formula & space group & case & functional & result \\
\hline
MgCdSSe & Pmm2 & at 1 GPa & r2SCAN meta-GGA & lattice parameter a 4.151 Å; b 4.171 Å; length of lattice vector c 5.828 Å; mass density 4.077 g cm⁻³; average distance from each atom to its closest neighbor 2.497 Å; shortest bond length from Mg to its first coordination sphere 2.449 Å \\
Pd3CuAu2In6 & R-3 & - & r2SCAN meta-GGA & lattice parameter a 7.295 Å; length of lattice vector c 16.21 Å; mass density 9.773 g cm⁻³; average distance from each atom to its closest neighbor 2.686 Å \\